Relaxed structures from a DFT study of the aqueous cleavage of the Si-O bond of Si(NH2)3-OSiH3 (a cluster model of silicon oxynitride) by HF with HCl; 3 further explicit waters, its parts already together

They can include metastable forms and fragments. Learned potentials proposed many of the starting structures.

The reactants' complex (1 Cl, 1 F, 17 H, 3 N, 4 O and 2 Si atoms, singlet), relaxed in B3LYP-D4 in a continuum of water:
28
pbc="F F F"
N 0.155 1.107 0.282
Si -1.495 0.323 0.388
N -2.005 0.057 1.964
N -1.239 -1.157 -0.412
O -2.419 1.445 -0.321
Si -3.792 1.973 -1.066
F 1.055 0.283 -2.22
Cl 2.15 -0.125 2.476
O 1.162 -2.454 0.565
O 4.234 0.056 0.145
O 2.574 -1.347 -1.436
H 0.829 0.711 0.981
H 0.118 2.12 0.449
H -2.494 0.769 2.5
H -1.592 -0.659 2.558
H -0.852 -1.134 -1.357
H -1.983 -1.853 -0.361
H -4.875 2.107 -0.065
H -4.191 1.002 -2.112
H -3.499 3.288 -1.678
H 1.765 -0.474 -1.881
H 0.575 0.963 -0.662
H 0.282 -2.089 0.307
H 1.474 -1.833 1.263
H 5.058 -0.393 0.393
H 3.668 0.019 0.954
H 2.068 -1.851 -0.734
H 3.27 -0.851 -0.919

The products' complex (1 Cl, 1 F, 17 H, 3 N, 4 O and 2 Si atoms, singlet), relaxed in B3LYP-D4 in a continuum of water:
28
pbc="F F F"
N 0.94 2.761 -0.053
Si 0.474 0.957 -0.661
N 0.797 0.336 1.137
N 0 -0.82 -1.294
O -2.504 -0.281 1.545
Si -3.325 -1.597 0.99
F 0.195 1.56 -2.22
Cl 0.546 -2.897 1.166
O 2.147 0.631 -0.972
O -1.173 1.227 -0.169
O 3.249 -1.806 -0.191
H 0.309 3.121 0.669
H 1.895 2.83 0.31
H 0.164 0.768 1.817
H 0.684 -0.692 1.256
H 0.601 -1.1 -2.074
H 0.083 -1.572 -0.584
H -2.755 -2.086 -0.291
H -4.76 -1.273 0.764
H -3.248 -2.662 2.018
H 1.753 0.545 1.441
H 2.412 0.806 -1.886
H 2.899 -0.936 -0.49
H 2.48 -2.229 0.246
H -1.748 1.54 -0.882
H -0.964 -0.85 -1.638
H -2.032 0.301 0.884
H 0.883 3.419 -0.837

An intermediate (1 Cl, 1 F, 17 H, 3 N, 4 O and 2 Si atoms, singlet), relaxed in B3LYP-D4 in a continuum of water:
28
pbc="F F F"
N -0.107 1.641 -1.845
Si 0.492 0.483 -0.388
N -0.8 -0.816 -1.001
N 1.09 -0.623 1.091
O -0.743 1.138 0.639
Si -0.849 2.548 1.477
F 1.62 1.665 0.069
Cl -0.625 -3.425 0.956
O 1.614 -0.309 -1.445
O -2.317 -0.839 2.05
O 1.805 -3.099 -1.245
H 0.347 2.558 -1.787
H 0.133 1.261 -2.766
H -0.618 -1.102 -1.968
H -1.755 -0.447 -0.968
H 0.948 -0.157 1.992
H 1.775 -2.12 -1.343
H -0.633 3.72 0.591
H -2.216 2.62 2.048
H 0.134 2.6 2.59
H -0.818 -1.694 -0.447
H -1.815 -0.149 1.571
H 2.506 0.063 -1.415
H 1.11 -3.296 -0.587
H -1.872 -1.673 1.798
H 2.091 -0.821 1.014
H 0.621 -1.544 1.168
H -1.117 1.82 -1.847

An intermediate (1 Cl, 1 F, 17 H, 3 N, 4 O and 2 Si atoms, singlet), relaxed in B3LYP-D4 in a continuum of water:
28
pbc="F F F"
N -0.635 1.432 -2.135
Si 0.343 1.409 -0.462
N 1.567 0.426 -1.156
N 1.311 1.538 1.199
O -0.934 0.765 0.333
Si -2.5 0.427 0.668
F 0.37 3.051 -0.537
Cl -2.049 -1.397 -2.779
O 1.776 -1.008 2.448
O 0.403 -2.266 -1.065
O -0.144 -2.726 1.539
H -0.071 1.754 -2.929
H -1.027 0.5 -2.391
H 2.469 0.306 -0.7
H 1.672 0.351 -2.166
H 1.471 0.612 1.648
H 0.012 -2.609 0.564
H -2.84 1.039 1.977
H -2.691 -1.036 0.752
H -3.388 0.999 -0.374
H 1.708 -0.945 3.413
H 0.87 -1.399 -1.038
H 1.076 -1.657 2.182
H 0.064 -3.656 1.719
H -0.404 -2.072 -1.603
H 2.226 1.99 1.101
H 0.785 2.099 1.876
H -1.437 2.07 -2.088

An intermediate (1 Cl, 1 F, 17 H, 3 N, 4 O and 2 Si atoms, singlet), relaxed in B3LYP-D4 in a continuum of water:
28
pbc="F F F"
N -1.786 0.469 -0.988
Si -0.171 0.637 0.085
N 0.59 -0.699 -0.837
N 1.302 0.788 1.344
O 0.406 1.911 -0.904
Si 0.216 3.531 -0.952
F -1.048 1.71 1.091
Cl 2.851 -2.127 1.483
O -0.917 -0.674 1.253
O -0.795 -3.007 -1.26
O -0.096 -3.085 1.392
H -1.563 0.394 -1.985
H -2.327 -0.365 -0.744
H 0.959 -0.362 -1.728
H 1.372 -1.158 -0.361
H 1.01 1.164 2.251
H -0.293 -3.305 0.448
H 0.985 4.052 -2.111
H 0.729 4.186 0.281
H -1.21 3.918 -1.126
H -1.262 -0.361 2.103
H -0.31 -2.118 -1.193
H -0.587 -1.647 1.348
H 0.882 -2.929 1.425
H -0.323 -3.506 -1.943
H 1.783 -0.114 1.525
H 2.018 1.425 0.982
H -2.413 1.272 -0.882

An intermediate (1 Cl, 1 F, 17 H, 3 N, 4 O and 2 Si atoms, singlet), relaxed in B3LYP-D4 in a continuum of water:
28
pbc="F F F"
N -1.991 1.326 -1.016
Si -0.304 0.594 -0.285
N 0.041 -0.306 -1.833
N 1.412 0.036 0.485
O -0.656 1.404 1.221
Si -0.336 2.89 1.807
F 0.51 1.993 -0.878
Cl 1.604 -2.471 2.776
O -1.167 -0.837 0.308
O 1.39 -2.595 -1.681
O -0.033 -3.055 0.367
H -1.814 2.079 -1.688
H -2.545 0.618 -1.505
H -0.795 -0.731 -2.238
H 0.426 0.302 -2.557
H 1.903 0.835 0.895
H 0.611 -2.984 -0.445
H -0.958 3.967 0.989
H 1.126 3.16 1.892
H -0.897 2.977 3.181
H -1.557 -0.68 1.181
H 0.952 -1.658 -1.778
H -0.571 -2.137 0.334
H 0.541 -2.972 1.2
H 2.321 -2.437 -1.465
H 1.336 -0.671 1.235
H 2.043 -0.359 -0.217
H -2.593 1.716 -0.285

An intermediate (1 Cl, 1 F, 17 H, 3 N, 4 O and 2 Si atoms, singlet), relaxed in B3LYP-D4 in a continuum of water:
28
pbc="F F F"
N -1.823 1.2 0.795
Si -0.152 0.366 0.216
N 0.521 0.151 1.848
N 1.442 -0.303 -0.679
O -0.827 0.734 -1.61
Si -0.637 2.162 -2.504
F 0.495 1.929 0.019
Cl -2.374 -1.508 -2.61
O -0.894 -1.166 0.163
O 2.616 -1.624 2.1
O 0.633 -3.35 1.011
H -2.586 1.093 0.119
H -2.15 0.778 1.668
H 1.897 -0.92 2.037
H 0.783 1.023 2.309
H 2.259 0.288 -0.498
H 1.678 -1.243 -0.348
H -1.243 3.289 -1.77
H 0.797 2.388 -2.771
H -1.367 1.911 -3.766
H -0.099 -0.353 2.483
H 2.769 -1.745 3.048
H -1.383 -0.015 -2.039
H 0.042 -2.623 0.709
H 1.382 -2.872 1.426
H -1.404 -1.424 -0.631
H 1.345 -0.37 -1.696
H -1.722 2.205 0.972

An intermediate (1 Cl, 1 F, 17 H, 3 N, 4 O and 2 Si atoms, singlet), relaxed in B3LYP-D4 in a continuum of water:
28
pbc="F F F"
N 0.649 -1.714 -0.091
Si -0.447 -0.426 -0.098
N -1.12 -0.976 1.626
N -0.09 1.243 0.629
O -1.935 -0.399 -0.756
Si -2.957 -0.337 -2.041
F 2.458 1.053 1.328
Cl -0.811 2.847 -2.15
O 0.371 0.191 -1.661
O 2.865 0.544 -1.153
O 1.356 -0.497 3.154
H 0.726 -2.393 0.66
H 1.874 -1.309 3.255
H -1.451 -1.946 1.616
H -0.369 -0.91 2.341
H 0.93 1.293 0.924
H -0.651 1.491 1.452
H -3.852 0.832 -1.893
H -2.207 -0.249 -3.315
H -3.77 -1.578 -2.039
H -1.912 -0.41 1.95
H 2.811 0.767 -0.173
H 3.237 1.329 -1.584
H 1.86 0.05 2.493
H 1.386 0.337 -1.56
H -0.011 1.064 -2.002
H -0.256 1.989 -0.074
H 1.316 -1.886 -0.837

An intermediate (1 Cl, 1 F, 17 H, 3 N, 4 O and 2 Si atoms, singlet), relaxed in B3LYP-D4 in a continuum of water:
28
pbc="F F F"
N -0.276 -1.573 -1.51
Si 0.109 -0.701 0.183
N 0.486 0.229 1.897
N -1.583 -0.669 0.571
O 1.038 -1.974 0.681
Si 2.528 -2.657 0.692
F -1.454 3.561 -0.244
Cl -2.014 0.368 -3.522
O 0.853 0.494 -0.676
O 1.108 2.968 0.4
O -2.618 1.557 -0.77
H -0.742 -2.48 -1.405
H 0.588 -1.755 -2.029
H 0.213 -0.338 2.707
H 1.486 0.421 2.007
H -2.263 0.802 -0.216
H -1.872 -0.551 1.541
H 2.987 -2.911 -0.697
H 3.5 -1.76 1.365
H 2.444 -3.939 1.428
H 0.01 1.132 1.993
H 0.204 3.282 0.168
H 1.031 1.374 -0.261
H -1.962 2.66 -0.492
H 1.711 3.542 -0.096
H -2.197 -1.352 0.129
H -2.448 1.26 -1.707
H -0.867 -0.991 -2.136

An intermediate (1 Cl, 1 F, 17 H, 3 N, 4 O and 2 Si atoms, singlet), relaxed in B3LYP-D4 in a continuum of water:
28
pbc="F F F"
N -0.411 -1.916 -1.766
Si 0.156 -0.595 -0.447
N 0.614 0.706 0.892
N -1.561 -0.566 0.227
O 1.137 -1.718 0.21
Si 1.999 -2.491 1.374
F -0.474 3.206 0.461
Cl -0.903 -0.863 3.293
O 0.544 0.373 -1.7
O 1.123 2.962 -1.518
O -2.637 1.981 -0.152
H -0.762 -2.787 -1.352
H 0.389 -2.18 -2.352
H 0.168 1.646 0.773
H 0.354 0.366 1.837
H -2.017 0.375 0.066
H -1.531 -0.707 1.269
H 3.171 -3.117 0.716
H 2.47 -1.529 2.398
H 1.165 -3.541 2
H 1.626 0.874 0.906
H 2.018 3.184 -1.221
H 0.833 1.323 -1.588
H -1.819 2.527 0.056
H 0.521 3.172 -0.741
H -2.205 -1.271 -0.148
H -2.836 2.158 -1.084
H -1.134 -1.571 -2.408
